First-principles data

formula	symmetry	functional	G [GPa]	Young's modulus E [GPa]
GdTiTaO6	Pna21	r2SCAN+U	98	251
Mg7CrS8	I4/mmm	r2SCAN meta-GGA	55	135
SrCa3Al3Si5	P3m1	r2SCAN meta-GGA	35	88
Ti2Ag5B2	P-3m1	r2SCAN meta-GGA	58	151